DFT results

At the r2SCAN+rVV10 level, PtBr₂ (R3̄m) shows a shortest Pt–Br bond length of 2.45 angstrom.
According to r2SCAN+rVV10, Cs₂PaBr₆ (Fm3̄m) has a shortest Pa–Br bond length of 2.79 angstrom and a shortest Cs–Br bond length of 3.90 angstrom.
According to DFT (r2SCAN), TiGaAl₂ (P4/mmm) has a shortest Ga–Al bond length of 2.78 angstrom and a shortest Ti–Al bond length of 2.78 angstrom.
At the DFT (r2SCAN) level, LaCoRuSi₂ (I4̄m2) shows a shortest Co–Si bond length of 2.33 angstrom, a shortest Ru–Si bond length of 2.33 angstrom and a shortest La–Si bond length of 3.22 angstrom.
At the r2SCAN+rVV10 level, NbMoS₄ (Pm) shows a shortest Mo–S bond length of 2.41 angstrom and a shortest Nb–S bond length of 2.45 angstrom.
According to DFT (r2SCAN), HfH₂Po (R3m) has a shortest Hf–H bond length of 2.10 angstrom, a minimum H–H interatomic distance of 2.14 angstrom and a shortest H–Po bond length of 2.77 angstrom.
According to r2SCAN+rVV10, CaAu₄Bi₄ (I4/m) has a minimum Au–Au interatomic distance of 2.82 angstrom, a shortest Au–Bi bond length of 2.84 angstrom and a shortest Ca–Au bond length of 3.15 angstrom.
According to r2SCAN+rVV10, C6H14ClNO6 (P21) has a shortest H–O bond length of 0.99 angstrom, a shortest H–N bond length of 1.02 angstrom, a shortest C–H bond length of 1.09 angstrom, a shortest C–O bond length of 1.21 angstrom and a shortest O–Cl bond length of 1.44 angstrom.
At the DFT (r2SCAN) level, Ti₅Sn₂N₃ (R3̄m) shows a shortest Ti–N bond length of 2.09 angstrom and a shortest Ti–Sn bond length of 2.92 angstrom.
At the DFT (r2SCAN) level, LaPtCu₄ (P6̄m2) shows a minimum Cu–Cu interatomic distance of 2.53 angstrom, a shortest Pt–Cu bond length of 2.59 angstrom and a shortest La–Pt bond length of 2.99 angstrom.
According to DFT (r2SCAN), Er3AmS6 (P21/m) has a shortest Er–S bond length of 2.63 angstrom and a shortest Am–S bond length of 2.85 angstrom.
According to DFT (r2SCAN), Cr (Im-3m) has a minimum Cr–Cr interatomic distance of 2.56 angstrom.
According to DFT (r2SCAN), Y₂MgCu₂ (Immm) has a minimum Cu–Cu interatomic distance of 2.41 angstrom, a shortest Mg–Cu bond length of 2.83 angstrom and a shortest Y–Cu bond length of 2.93 angstrom.
According to r2SCAN+rVV10, Na2BaZnSb2 (Pmc21) has a shortest Zn–Sb bond length of 2.80 angstrom, a shortest Na–Sb bond length of 3.04 angstrom, a shortest Ba–Sb bond length of 3.39 angstrom and a minimum Na–Na interatomic distance of 3.43 angstrom.
According to DFT (r2SCAN), ZnAlBS4 (I-4) has a shortest B–S bond length of 1.93 angstrom, a shortest Al–S bond length of 2.27 angstrom and a shortest Zn–S bond length of 2.33 angstrom.
According to DFT (r2SCAN), Y₂Cu₄InGa₃ (P4̄m2) has a shortest Cu–Ga bond length of 2.35 angstrom, a shortest Cu–In bond length of 2.56 angstrom and a shortest Y–Ga bond length of 3.15 angstrom.